{"compound": "MoO(OH)Br2_ads + H_ads → MoOBr2_ads + H2O_ads on Mo2N(001) (β phase, Mo/N-terminated)", "method": "harmonic transition-state theory on optB88-vdW//rev-vdW-DF2", "remark": "the same calculation in rev-vdW-DF2 missed its lab check on barriers; the saddle is only one stage's, and another may be higher; DFT didn't follow the whole path", "log10 of the forward reaction rate per site in s⁻¹ at unit coverages and 200 °C": -7.5, "log10 of the forward reaction rate per site in s⁻¹ at unit coverages and 300 °C": -3.8, "log10 of the forward reaction rate per site in s⁻¹ at unit coverages and 400 °C": -1.2, "log10 of the site-normalized backward rate constant in s⁻¹ at unit coverages, 300 °C": 9.2}